Computed values

According to GGA-PBEsol, TiMo2Pt (space group P42/mmc) has an elastic constant C33 of 435.6 GPa, an elastic constant C44 of 57.79 GPa, a Poisson's ratio (Hill average) of 0.338, a longitudinal speed of sound in a polycrystal of 5.603 km/s, a transverse speed of sound in a polycrystal of 2.773 km/s and an elastic Debye temperature of 373.6 K.
According to GGA-PBEsol, NbZr2CN2 (space group I4mm) has an elastic constant C33 of 596.5 GPa, an elastic constant C44 of 134.9 GPa, a Poisson's ratio (Hill average) of 0.241, a longitudinal speed of sound in a polycrystal of 8.186 km/s, a transverse speed of sound in a polycrystal of 4.780 km/s and an elastic Debye temperature of 696.4 K.